Computed values

Task: estimate the PBEsol result for hcp Ag (space group P63/mmc) (-3.6% biaxial strain in the (0001) plane).
Answer: near-Fermi-level density of states (DOS, window half-width ≈ 0.2 eV) 0.284 states/eV per atom and average Fermi velocity 13.62 10⁵ m/s

Q: What does LDA give for ordered SnCdSe1.5Te0.5 (space group P4/mmm)?
A: The near-Fermi-level density of states (DOS, window half-width ≈ 0.2 eV) is 0.185 states/eV per atom.

Task: estimate the PBEsol+SOC result for ordered Ta0.5Nb0.5P (space group P-6m2) (+1.5% biaxial strain in the (0001) plane) (remark: doubtful).
Answer: near-Fermi-level density of states (DOS, window half-width ≈ 0.2 eV) 0.204 states/eV per atom

Q: What does PBE+D3(BJ) give for PbSiAs2 (space group R3m)?
A: The near-Fermi-level density of states (DOS, window half-width ≈ 0.2 eV) is 0.144 states/eV per atom.

Task: estimate the MS2 result for HfW intermetallic (space group P4/mmm).
Answer: near-Fermi-level density of states (DOS, window half-width ≈ 0.2 eV) 1.012 states/eV per atom and average Fermi velocity 4.801 10⁵ m/s

Q: What does LDA give for TaRu3 intermetallic (space group Pm-3m)?
A: The near-Fermi-level density of states (DOS, window half-width ≈ 0.2 eV) is 1.133 states/eV per atom and the average Fermi velocity is 4.777 10⁵ m/s.

Task: estimate the LAK result for ZrMoCoSi2 (zirconium molybdenum cobalt silicide) (space group I-4m2).
Answer: near-Fermi-level density of states (DOS, window half-width ≈ 0.2 eV) 0.627 states/eV per atom, DOS spin polarization near EF 10.55 % and largest single-site spin moment (m_max) 1.660 Bohr magnetons

Task: estimate the PBEsol result for HfNb2Si3 (hafnium niobium silicide) (space group Cmmm).
Answer: near-Fermi-level density of states (DOS, window half-width ≈ 0.2 eV) 0.494 states/eV per atom

Task: estimate the vdW-DF-cx result for MnFe2CoGe2 (manganese iron cobalt germanide) (space group P3m1).
Answer: near-Fermi-level density of states (DOS, window half-width ≈ 0.2 eV) 0.621 states/eV per atom, DOS spin polarization near EF 72.97 % and largest single-site spin moment (m_max) 2.772 Bohr magnetons

Q: What does r2SCAN give for Cu6InBi intermetallic (space group Pmm2)?
A: The near-Fermi-level density of states (DOS, window half-width ≈ 0.2 eV) is 0.263 states/eV per atom.

Q: What does LDA give for CuMnTe2 (copper manganese telluride) (space group R-3m)?
A: The near-Fermi-level density of states (DOS, window half-width ≈ 0.2 eV) is 0.421 states/eV per atom, the average Fermi velocity is 5.921 10⁵ m/s, the DOS spin polarization near EF is 28.21 % and the largest single-site spin moment (m_max) is 3.860 Bohr magnetons.

Task: estimate the PBE result for CaNbO2S (space group P4/mmm) (on the lattice of SrNbO2S).
Answer: near-Fermi-level density of states (DOS, window half-width ≈ 0.2 eV) 0.269 states/eV per atom, arithmetic mean of the Voigt and Reuss shear moduli 52.58 GPa, Hill Young's modulus EH 136.4 GPa, C11 271.2 GPa, C12 75.58 GPa and C13 37.51 GPa

Task: estimate the PBEsol result for Si7C (space group P-43m).
Answer: near-Fermi-level density of states (DOS, window half-width ≈ 0.2 eV) 0.061 states/eV per atom

Task: estimate the rVV10 result for PdCoAl4 intermetallic (space group R-3m) (at 10 GPa).
Answer: near-Fermi-level density of states (DOS, window half-width ≈ 0.2 eV) 0.469 states/eV per atom

Q: What does RPBE+D3 give for InAlNSb (space group R3m)?
A: The near-Fermi-level density of states (DOS, window half-width ≈ 0.2 eV) is 0.239 states/eV per atom and the average Fermi velocity is 4.542 10⁵ m/s.

Q: What does SCAN give for Sr2TiNbO6 (space group P4/mmm)?
A: The near-Fermi-level density of states (DOS, window half-width ≈ 0.2 eV) is 0.193 states/eV per atom.